Sr3Lu(BO3)3 (R-3)
functional: r2SCAN
calculated band gap: 5.47 eV

monoclinic Cs₃SrPu₂O₉ (Cm)
functional: HSE06
calculated band gap: 2.36 eV

triclinic Np₃O₈F₂ (P-1)
functional: HSE06
calculated band gap: 3.36 eV

tetragonal DySe₂ (P4/nmm)
functional: HSE06
remark: 4f levels left out
calculated band gap: 0.00 eV

LiMoO2(PO4) (P21/c)
functional: HSE06
calculated band gap: 4.33 eV

CaSc5Ga6 (C2/m)
functional: r2SCAN
calculated band gap: 0.00 eV

tetragonal ZnGaAlSe₄ (I-4)
functional: HSE06
calculated band gap: 2.75 eV

hexagonal KLiS (P6₃/mmc)
functional: HSE06
calculated band gap: 3.83 eV

FeAs3O9 (Cc)
functional: HSE06
calculated band gap: 4.19 eV

Ce5Sb3 (P63/mcm)
functional: r²SCAN+rVV10
calculated band gap: 0.00 eV

monoclinic CuTi₂O₂(PO₄)₂ (P2₁/c)
functional: HSE06
calculated band gap: 4.02 eV

PbEu2I6 (R-3m)
functional: HSE06
calculated band gap: 2.25 eV

Sc2Se2S (C2/m)
functional: GW (G0W0@r²SCAN)
calculated band gap: 2.06 eV

monoclinic ordered In₀.₅Al₀.₅F₂ (C2/m)
functional: r²SCAN+rVV10
calculated band gap: 2.27 eV

monoclinic TlCrGeSe₃ (P2₁/m)
functional: HSE06
calculated band gap: 0.38 eV

A-site-ordered BaLaMn₂O₆
functional: HSE06
calculated band gap: 0.00 eV

CsLiCuP (R3m)
functional: r2SCAN
calculated band gap: 0.00 eV

tetragonal CsKLi₂Se₂ (P4mm)
functional: r²SCAN+rVV10
calculated band gap: 2.79 eV

hexagonal YNi₃Sn₂ (P-62m)
functional: r2SCAN
calculated band gap: 0.00 eV

rhombohedral RbPaAs₂ (R-3m)
functional: r²SCAN+rVV10
calculated band gap: 1.31 eV

monoclinic Sr₁₁Cd₆Sb₁₂ (C2/m)
functional: HSE06
calculated band gap: 0.78 eV

trigonal CsDy(SO₄)₂ (P-3)
functional: HSE06
remark: 4f levels left out
calculated band gap: 7.59 eV

CrVO4-type VPO₄ (Cmcm)
functional: GW (G0W0@r²SCAN)
calculated band gap: 2.76 eV

triclinic (NH₄)₂SnP₄O₁₃ (P-1)
functional: r²SCAN+rVV10
calculated band gap: 5.08 eV